DFT results

LaCu2BiO2Te2 (Cm) was studied in SevenNet-0 (machine-learned potential), where its cell volume per atom equals 20.5 Å3/atom.
Within DFT-PBEsol, In2Al4As5Sb (P3m1, trigonal) (at 2 GPa) is found to have a cell volume per atom of 24.8 Å3/atom.
Within PET-OMat-S (machine-learned potential), a sheet of ordered SnS0.5Se0.5 is found to have an E_form of -0.41 eV/atom.
CaLaInSn (Amm2, orthorhombic) was studied in DFT-r2SCAN, where its cell volume per atom equals 31.8 Å3/atom.
Mg6S5Te (R3) was studied in DFT-HSE06, where its computed band gap equals 3.68 eV.
AuH4WNTe4 (I-4, tetragonal) was studied in DFT (LDA) (remark: doubtful: it includes the strain energy of another functional's geometry), where its E_form equals -0.16 eV/atom.
MnPd (P4/mmm, tetragonal) (+1.5% uniaxial strain along [001], other dimensions held) was studied in DFT (LDA), where its net spin moment equals 0.00 μB/atom.
Rb3NbSe3Te (Cc, monoclinic) was studied in PET-OMAD-S+D3(BJ) (machine-learned potential), where its cell volume per atom equals 33.7 Å3/atom.
InGa6N4Sb3 (Cm, monoclinic) was studied in DFT-r2SCAN, where its ρ equals 6.187 g/cm3, its average distance from each atom to its closest neighbor equals 2.131 Å, its a-axis length equals 13.97 Å, its lattice parameter b equals 3.262 Å, its lattice parameter c equals 11.25 Å and its lattice angle β of the conventional cell equals 92.33 degrees.
Within DFT-PBEsol, PrRhSi (P4/nmm, tetragonal) (on the lattice of PrCoSi) is found to have a density of states N(E) averaged over approximately EF ± 0.2 eV of 2.393 states/eV per atom, a spin polarization around the Fermi energy of 86.99 % and a highest spin magnetic moment among all atomic sites of 1.927 μ_B.
Within DFT-r2SCAN, Sc6Bi2SbTe3 (C2/m, monoclinic) (-1.5% biaxial strain in the (001) plane) is found to have a longest center-to-vertex distance in the Bi coordination polyhedron of 2.950 Å and a (001) out-of-plane strain of 1.486 %.
Within r²SCAN0, Cs2BaIrO4 (I-4m2) (remark: not the ground state) is found to have a highest spin magnetic moment among all atomic sites of 1.790 μ_B.